HSE06 on r2SCAN geometries predicts that an O atom (bonded to 3 In; 2.87 Å from the defect) at interstitial H (charge +1; as a hydroxyl; nearest metals In at 2.7 Å, In at 2.7 Å, In at 2.8 Å, In at 2.8 Å and In at 2.9 Å) in amorphous InGaZnO_x (In/Ga/Zn molar ratio 10/1/1) (remark: such values missed their lab check; a learned potential made the glass) has a ¹⁷O quadrupolar coupling constant C_Q of 5.39 MHz.

HSE06 on r2SCAN geometries gives an O atom (bonded to 1 Ga and 3 Zn; 3.03 Å from the defect) at interstitial H (charge +1; as a hydroxyl; nearest metals Zn at 2.4 Å, Ga at 2.5 Å, Zn at 2.7 Å, Zn at 2.7 Å and Zn at 2.7 Å) in amorphous InGaZnO_x (In/Ga/Zn molar ratio 1/1/4) (remark: such values missed their lab check; a learned potential made the glass; includes a lasting rearrangement of the glass) a ¹⁷O quadrupolar coupling constant C_Q of -2.55 MHz.